| crystal | space group | case | functional | remark | result | lab value |
|---|---|---|---|---|---|---|
| hexagonal ordered W0.5Mo0.5C | P-6m2 | - | DFT-PBEsol | - | calculated band gap 0.00 eV | band gap = 0 eV (hexagonal, a metal, no gap) |
| trigonal In3NPSb | P3m1 | - | DFT-PBEsol | - | volume 24.4 Å³/atom | - |
| Ti2Cu | I4/mmm | Hf substituting for Ti, 1 in 18 | DFT-PBEsol | - | density of states within about 0.4 eV of the Fermi level 0.765 states/eV per atom | - |
| monoclinic lithium niobate(001) | C2/c | 9.8 Å film | HSEsol | - | electron affinity 3.11 eV | LiNbO3 (R3c): electron affinity = 1.5 eV |
| Mg3ZnO4 | Pm-3m | - | DFT-PBEsol | - | static dielectric constant 12.7 | - |
| hexagonal Ag3In(11-20) | P-6m2 | 4.6 Å film | revPBE | doubtful | density of states within about 0.2 eV of the Fermi level 0.499 states/eV per atom | - |
| orthorhombic HfTa2Si6 | C222 | neutral N interstitial (N_i), 36-atom cell, from the pure elements | DFT-r2SCAN | - | formation energy 0.79 eV | - |
| tetragonal LaIrSi3 | I4mm | neutral Ir-on-Si antisite defect (IrSi) (5-fold site), 25-atom cell, from the pure elements | BLYP | doubtful: it includes the strain energy of another functional's geometry | formation energy -0.80 eV | - |
| sodium hexafluoroarsenate | - | (001) film, about 8 Å thick (on the ordered crystal's own axes) | DFT-HSE06 | - | calculated smallest direct gap 7.718 eV | - |
| rock salt barium sulfide(110) | - | 11.2 Å film | DFT-HSE06 | - | electron affinity 1.78 eV | BaS (cubic, Fm-3m): electron affinity = 0.84 eV (800 K) |
| orthorhombic HfTa2NbC4 | Cmmm | Zr substituting for Ta (ZrTa), 25% Zr | BLYP | - | density of states within about 0.4 eV of the Fermi level 0.308 states/eV per atom | - |
| B27 titanium monosilicide(100) | - | 9.7 Å film | DFT-PBEsol | - | work function 3.02 eV | - |
| Zn5SeTe4 | R3m | - | Stillinger-Weber (force field) | - | shear modulus (Hill average) 24.31 GPa; Young's modulus (Hill average) 64.37 GPa; elastic constant C11 96.21 GPa; elastic constant C12 46.35 GPa; elastic constant C13 41.57 GPa; elastic constant C33 97.55 GPa | - |
| rhombohedral ZnSiTe3 | R3m | sheet, 1 layer | rev-vdW-DF2 | - | formation energy 0.04 eV/atom | - |
| monoclinic Cu2Zn(100) | C2/m | 3.9 Å film | DFT (LDA) | doubtful: it includes the strain energy of another functional's geometry | surface energy 1.69 J/m2 | - |
| NaMgF3 | Pnma | (001) surface, 8.0 Å film | rev-vdW-DF2 | - | electron affinity 2.35 eV | - |
| triclinic ordered Sn0.375Si0.375Ge0.25 | P1 | - | DFT (LDA) | doubtful: it includes the strain energy of another functional's geometry | energy of mixing from Sn3Ge5 and Sn3Si5 in the R3 structure 8.009 meV/atom | - |
| cubic PdCd3 | Pm-3m | Pt substituting for Pd (PtPd), 1 in 8 | WC | doubtful: it includes the strain energy of another functional's geometry | substitution energy 0.19 eV | - |
| orthorhombic YSc2InAlN5(010) | Imm2 | 6.9 Å film | DFT-PBEsol | - | surface energy 1.03 J/m2 | - |
| rutile HfO2 | P42/mnm | (001) surface, 4.8 Å film | SevenNet-0 (machine-learned potential) | - | surface energy 2.20 J/m2 | - |
| rhombohedral GaAlO3(10-11) | R-3 | 8.1 Å film | HSE06@PBE | - | electron affinity 4.02 eV | - |
| monoclinic Ge3C | C2/m | - | DFT-r2SCAN | - | lattice constant a 7.319 Å; lattice constant b 7.342 Å; lattice constant c 6.138 Å; β of the conventional cell 125.4 ° | - |
| hexagonal ordered Ta0.5Nb0.5Co3 | P-6m2 | neutral Co monovacancy (VCo) (site 2 of 2), 24-atom cell, from the pure elements | DFT-PBE | doubtful: it includes the strain energy of another functional's geometry | formation energy 1.71 eV | - |
| trigonal ordered Sn0.2Si0.8C | P3m1 | neutral Sn-on-Si antisite defect (SnSi) (site 4 of 4), 30-atom cell | LAK | - | calculated widest gap near the Fermi level 1.304 eV; calculated gap between filled and empty levels 1.304 eV | - |